According to HSE06+D3(BJ), ordered In0.25Ga0.75Te (No. 156) has a calculated minimum direct band gap of 0.906 eV.

According to HSE06@PBE, ordered Hf0.5Zr0.5O2 (No. 65) (+1.6% uniaxial strain along [001], other dimensions held) has a calculated minimum direct band gap of 5.620 eV.

At the HSE06@PBE level, ordered Sn0.625Ge0.375O (No. 8) (at 1 GPa) shows a calculated minimum direct band gap of 2.541 eV.

According to HSE06, MgZnNF (No. 187) (-1% biaxial strain in the (0001) plane) has a calculated minimum direct band gap of 1.014 eV.